{"formula": "IrSi", "sg": "Pnma", "case": "MnP-type structure, axes b < a < c, in shear on (101) along [010], other stresses relaxed", "xc": "r2SCAN", "remark": "past the first instability in r2SCAN", "length of the most stretched Ir–Si bond at 17.5% shear strain [Å]": 3.153, "length of the most stretched Ir–Si bond at 21% shear strain [Å]": 3.322}